DFT results

Q: What does DFT (r2SCAN) give for a neutral missing N atom (v_{N}) (site 3 of 3) in ordered W₀.₈Mo₀.₂N in P6̄m2 (supercell of 40 atoms)?
A: The mean radial displacement of the defect's first coordination shell (positive outward) is -0.042 Å and the largest displacement magnitude among host-lattice atoms is 0.128 Å.

Q: What does DFT (r2SCAN) give for a neutral Li vacancy in CsCl-type LiHg in Pm-3m (32-atom cell)?
A: The mean radial displacement of the defect's first coordination shell (positive outward) is -0.076 Å and the largest displacement magnitude among host-lattice atoms is 0.076 Å.

Q: What does DFT-PBEsol give for a neutral missing vanadium atom (Va_{V}) in NbVO₄ in P4̄2₁m (supercell of 24 atoms)?
A: The mean radial displacement of the defect's first coordination shell (positive outward) is 0.166 Å and the largest displacement magnitude among host-lattice atoms is 0.275 Å.

Task: estimate the DFT-PBE result for a neutral missing Bi atom (v_{Bi}) in rhombohedral FeBiO₃ (supercell of 30 atoms).
Answer: mean radial displacement of the defect's first coordination shell (positive outward) 0.249 Å and largest displacement magnitude among host-lattice atoms 0.382 Å

Task: estimate the DFT-PBEsol result for a neutral Hf-on-Nb antisite (Hf_{Nb}) in NbTi₂Hf₂N₅ in Imm2 (supercell of 50 atoms).
Answer: mean radial displacement of the defect's first coordination shell (positive outward) -0.009 Å and largest displacement magnitude among host-lattice atoms 0.052 Å

Task: estimate the DFT-PBEsol result for a neutral missing In atom (v_{In}) (next to 3 As and 1 P) in In₃PAs₂ in Imm2 (supercell of 30 atoms).
Answer: mean radial displacement of the defect's first coordination shell (positive outward) -0.373 Å and largest displacement magnitude among host-lattice atoms 0.455 Å

Task: estimate the DFT-PBE result for a neutral missing C atom (v_{C}) (2-fold site) in Ga₄C in R3̄m (supercell of 30 atoms).
Answer: mean radial displacement of the defect's first coordination shell (positive outward) 0.911 Å and largest displacement magnitude among host-lattice atoms 0.911 Å

Task: estimate the DFT-PBEsol result for a neutral P vacancy (site 4 of 7) in In2Ga4AlP7 in Imm2 (28-atom cell).
Answer: mean radial displacement of the defect's first coordination shell (positive outward) -0.206 Å and largest displacement magnitude among host-lattice atoms 0.950 Å

Q: What does DFT (r2SCAN) give for a neutral Si-on-Ti antisite (Si_{Ti}) in TaTiSi₄ in Amm2 (supercell of 30 atoms)?
A: The mean radial displacement of the defect's first coordination shell (positive outward) is -0.028 Å and the largest displacement magnitude among host-lattice atoms is 0.151 Å.

Task: estimate the DFT-PBE result for a neutral missing Zr atom (v_{Zr}) in Al₂TiZrSb₂ in F222 (supercell of 36 atoms).
Answer: mean radial displacement of the defect's first coordination shell (positive outward) -0.057 Å and largest displacement magnitude among host-lattice atoms 0.148 Å

Task: estimate the DFT (r2SCAN) result for a neutral Ga-on-Al antisite (Ga_{Al}) (site 2 of 5) in Al₅GaAs₆ in Cm (supercell of 36 atoms).
Answer: mean radial displacement of the defect's first coordination shell (positive outward) 0.003 Å and largest displacement magnitude among host-lattice atoms 0.005 Å

Task: estimate the DFT-PBEsol result for a neutral missing In atom (v_{In}) in ScInO₃ in R32 (supercell of 40 atoms).
Answer: mean radial displacement of the defect's first coordination shell (positive outward) 0.207 Å and largest displacement magnitude among host-lattice atoms 0.268 Å